DFT results

* MgZn4TeO8 (P43212), Li on Zn's site: r²SCAN, against HSE06's band edges acceptor transition level relative to the valence band maximum 1.08 eV, ionization energy of the deepest defect level, measured from the nearer band edge 1.08 eV
* orthorhombic ordered Mg0.25Zn0.75O (Pmn21), lithium-on-zinc substitution: r²SCAN, against HSE06's band edges acceptor transition level relative to the valence band maximum 0.76 eV, ionization energy of the deepest defect level, measured from the nearer band edge 0.76 eV
* trigonal BeAl10Si5C4N12 (P3m1), magnesium-on-aluminum substitution: r²SCAN, against HSE06's band edges acceptor transition level relative to the valence band maximum 0.84 eV, ionization energy of the deepest defect level, measured from the nearer band edge 0.84 eV, E_peak of the acceptor emission 2.81 eV, classical capture barrier 3.13 eV
* orthorhombic Be3SeS2 (Cmc21), phosphorus-on-sulfur substitution: r²SCAN, against HSE06's band edges acceptor transition level relative to the valence band maximum 1.22 eV, ionization energy of the deepest defect level, measured from the nearer band edge 1.22 eV, E_peak of the acceptor emission 2.74 eV, classical capture barrier 3.97 eV
* orthorhombic ScAlTiO5 (Pnma), beryllium-on-aluminum substitution: r²SCAN, against HSE06's band edges acceptor transition level relative to the valence band maximum 1.98 eV, ionization energy of the deepest defect level, measured from the nearer band edge 1.98 eV
* Ge2B2O5 (C2/c), N on O's site: r²SCAN+rVV10, against HSE06's band edges (remark: relaxed again to an a axis 10% shorter than its try's) acceptor transition level relative to the valence band maximum 2.23 eV, energy depth of the deepest N-related level 2.23 eV
* rhombohedral KSr4P2I3 (R-3m), tellurium-on-iodine substitution: r²SCAN, against HSE06's band edges acceptor transition level relative to the valence band maximum 0.53 eV, ionization energy of the deepest defect level, measured from the nearer band edge 0.53 eV
* triclinic Li3Cu3Zn2Al6SeS13 (P1), phosphorus-on-sulfur substitution: r²SCAN, against HSE06's band edges acceptor transition level relative to the valence band maximum 0.39 eV, ionization energy of the deepest defect level, measured from the nearer band edge 0.39 eV
* orthorhombic GeB4O7 (Pmn21), nitrogen-on-oxygen substitution: r²SCAN, against HSE06's band edges acceptor transition level relative to the valence band maximum 1.81 eV, energy depth of the deepest N-related level 1.81 eV
* InOCl (Pmmn), Zn on In's site: r²SCAN+rVV10, against HSE06's band edges acceptor transition level relative to the valence band maximum 1.41 eV
* Li2AgGaSiS5 (P21), P on S's site: r²SCAN, against HSE06's band edges acceptor transition level relative to the valence band maximum 1.53 eV, ionization energy of the deepest defect level, measured from the nearer band edge 1.53 eV, E_peak of the acceptor emission 1.71 eV, classical capture barrier 1.95 eV
* orthorhombic Li3CuO2 (Ibam), vacant lithium site: a hydrogen-like model (on r²SCAN's band mass) (remark: a hydrogen-like estimate) acceptor transition level relative to the valence band maximum 0.13 eV, ionization energy of the deepest defect level, measured from the nearer band edge 0.13 eV
* orthorhombic Ga4As2O9 (Pbam), nitrogen-on-oxygen substitution: r²SCAN, against HSE06's band edges acceptor transition level relative to the valence band maximum 1.85 eV, energy depth of the deepest N-related level 1.85 eV